Computed values

When a neutral sulfur-site vacancy (next to 4 N, 2 S, 2 Se and 5 Ta) in Ta4N4SeS3 (#107) (24-site supercell, all Δμ = 0 relative to the elemental phases) is calculated with PET-MAD-S 1.6 (machine-learned potential), the defect formation energy is 0.67 eV.
We ran PET-MAD-S 1.6 (machine-learned potential) on a neutral silver-site vacancy in NaAgSe (#129) (24-site supercell, all Δμ = 0 relative to the elemental phases) and found that its defect formation energy is 0.77 eV.
We ran r²SCAN+rVV10 on a neutral oxygen-site vacancy (next to 1 Nb and 2 V) in NbVO5 (#8) (28-site supercell, all Δμ = 0 relative to the elemental phases) and found that its defect formation energy is 2.51 eV.
When a neutral tantalum-site vacancy (site 3 of 3) in ZrTa2C3 (#10) (24-site supercell, all Δμ = 0 relative to the elemental phases) is calculated with r2SCAN, the defect formation energy is 5.73 eV.
When a neutral magnesium-on-zinc antisite defect in MgHgZnTe3 (#156) (24-site supercell, all Δμ = 0 relative to the elemental phases) is calculated with r²SCAN+rVV10+SOC (remark: doubtful: it includes the strain energy of another functional's geometry), the defect formation energy is -1.04 eV.
We ran r²SCAN+rVV10 on a neutral tungsten-on-molybdenum antisite defect (site 2 of 5) in W3Mo5N8 (#6) (32-site supercell, all Δμ = 0 relative to the elemental phases) (remark: doubtful: it includes the strain energy of another functional's geometry) and found that its defect formation energy is 0.62 eV.
We ran PBE on the neutral phosphorus self-interstitial in In4PAs2Sb (#65) (32-site supercell, all Δμ = 0 relative to the elemental phases) (remark: doubtful: it includes the strain energy of another functional's geometry) and found that its defect formation energy is 1.48 eV.
We ran PBEsol on a neutral germanium-site vacancy in dicalcium germanide (#225) (48-atom simulation cell, Ge-rich chemical potentials) and found that its defect formation energy is 2.68 eV.
When a neutral arsenic-site vacancy in Ga3AsN2 (#36) (36-site supercell, all Δμ = 0 relative to the elemental phases) is calculated with r2SCAN, the defect formation energy is 3.50 eV.
When a neutral H interstitial in BaHCl (P4/nmm) (24-atom cell, from the pure elements) is calculated with PBEsol, the defect formation energy is 1.64 eV.
When a neutral vanadium-site vacancy in MoVS4 (#187) (24-site supercell, all Δμ = 0 relative to the elemental phases) is calculated with PBE+D3(BJ), the defect formation energy is 5.36 eV.
When a neutral Se vacancy in AgSe (F-43m) (32-atom cell, Se-rich) is calculated with PBE, the defect formation energy is 0.03 eV.
When a neutral Al vacancy in wurtzite AlP (P63mc) (36-atom cell, Al-rich) is calculated with r2SCAN (remark: doubtful: the run may have ended in a false, metastable or unconverged electronic or spin state), the defect formation energy is 5.57 eV.
When a neutral germanium-on-carbon antisite defect in Si2CGe (#186) (32-site supercell, all Δμ = 0 relative to the elemental phases) is calculated with PET-MAD-S 1.6 (machine-learned potential), the defect formation energy is 0.22 eV.
When the neutral tellurium self-interstitial in zinc telluride (#119) (+1.2% biaxial (001) strain, 32-atom supercell, Te-rich conditions) is calculated with PBEsol+D3 (remark: doubtful: it includes the strain energy of another functional's geometry), the defect formation energy is 1.88 eV.
We ran SCAN on a neutral V-on-Ta antisite in TaNbVN3 (P3m1) (24-atom cell, from the pure elements) (remark: doubtful: it includes the strain energy of another functional's geometry) and found that its defect formation energy is -0.21 eV.